We ran DFT-LDA on a CuInP2S6-type monolayer of AgBiP2Se6 at the transition state of uniform reversal with its dipole opposite to the polar form's (the polar form is taken with its dipole pointing up, in an applied vertical field D/ε0, positive upward, atoms held fixed) (remark: not checked against measurements) and found that its energy relative to its polar form at -2 V/nm is 61.56 meV per 10-atom cell, its energy relative to its polar form at -1 V/nm is 65.90 meV per 10-atom cell, its energy relative to its polar form at -0.4 V/nm is 68.42 meV per 10-atom cell, its energy relative to its polar form at 0 V/nm is 70.06 meV per 10-atom cell, its energy relative to its polar form at 0.4 V/nm is 71.68 meV per 10-atom cell and its energy relative to its polar form at 1 V/nm is 74.05 meV per 10-atom cell.